{"formula": "Hf3AuN", "sg": "Pm-3m", "case": "(110) in-plane biaxial strain of +1%", "xc": "r2SCAN", "density of states N(E) averaged over approximately E_F ± 0.2 eV [states/eV per atom]": 0.502, "strain energy [meV/atom]": 3.030, "half-trace of the in-plane stress tensor (compression negative) [GPa]": 2.959}